Calculations on antimony at the sulfur position (site 2 of 3) in PtSeS in P3m1, no. 156 (16.7% Sb substitution) with r2SCAN+D3(BJ) yield a lattice constant a of 3.676 Å, a lattice constant c of 15.16 Å, a mean distance from the doped site to its 3 nearest neighbours of 2.618 Å and a change in volume per atom of -0.593 %.

With HSE06, we obtain for platinum at the lithium position (2-fold site) in α-trilithium nitride (1-in-24 doping, with +1% equibiaxial strain parallel to (0001)) a theoretical gap between filled and empty levels of 0.000 eV, a net spin moment of the cell of 1 μB and a largest spin moment on one atom of 0.445 μB.

With MS2, we obtain for the GaAlO$_3$(10$\bar{1}$1) surface in R$\bar{3}$, no. 148 (slab thickness = 8.1 Å) an electron affinity of 4.30 eV.

With PET-OMAD-S (machine-learned potential), we obtain for ordered Cd$_{0.25}$Mg$_{0.75}$S$_{0.75}$Se$_{0.25}$ in R3m, no. 160 an elastic constant C44 of 13.29 GPa, a highest zone-centre vibration of the computed cell of 330.8 cm⁻¹, a Poisson's ratio (Hill average) of 0.370, a longitudinal speed of sound in a polycrystal of 4.876 km/s, a transverse speed of sound in a polycrystal of 2.217 km/s and an elastic Debye temperature of 258.3 K.

With revPBE+D3(BJ), we obtain for Ca$_4$PSbO in I4mm, no. 107 a volume of 23.1 Å³ per atom.

With PET-OMat-S+D3(BJ) (machine-learned potential), we obtain for a sheet of HfSSe in P2/m (2 layers) a cleavage energy of 0.42 J/m².

With PBE+D3(BJ), we obtain for the Hg$_3$S$_2$Te(11$\bar{2}$0) surface in P3m1, no. 156 (slab thickness = 4.4 Å) (remark: doubtful: it includes the strain energy of another functional's geometry) a surface energy of 0.23 J/m².

Calculations on quartz-type germanium(IV) oxide with r2SCAN (remark: doubtful: it includes the strain energy of another functional's geometry) yield a formation energy of -1.74 eV per atom. Experimentally, GeO2 (P3121) has a formation enthalpy of -132.58 kcal/mol (hexagonal, 298 K, fluorine bomb calorimetry).

Calculations on arsenic at the selenium position in beta-indium(II) selenide (1 out of 16) with PBE+D3(BJ) (remark: doubtful: the moment doesn't fit the electron count, so bands are partly filled on this k-mesh) yield a net spin moment of the cell of 0.555 μB and a largest spin moment on one atom of 0.046 μB.

Calculations on a sheet of WSSe in P-3m1 (2 layers) with PET-OMat-S (machine-learned potential) (remark: doubtful: it includes the strain energy of another functional's geometry) yield a cleavage energy of -0.17 J/m².

With PBE, we obtain for the (100) surface of Pt2Si in I4/mmm (9.8 Å film) (remark: doubtful: it includes the strain energy of another functional's geometry) a surface energy of 1.44 J/m².

With PBEsol, we obtain for ordered K$_2$Se$_{2.5}$S$_{0.5}$ in Cm, no. 8 (remark: doubtful) a static dielectric constant of 10.4.

With PBE, we obtain for zirconium sulfocarbide MAX phase in P6$_3$/mmc, no. 194 a density of states within about 0.4 eV of the Fermi level of 0.218 states/eV per atom.

Calculations on rock-salt strontium monoxide with HSE06 yield a theoretical smallest direct gap of 4.876 eV. Experimentally, SrO (Fm-3m) has a smallest direct gap of 5.79 eV (NaCl structure, 2 K, at X).

With MACE-MPA-0 (machine-learned potential), we obtain for Pb8TeSSe6 in P2/m a volume of 30.5 Å³ per atom.

Calculations on InAlO3 in Cc with HSE06 yield a theoretical band gap of 3.92 eV.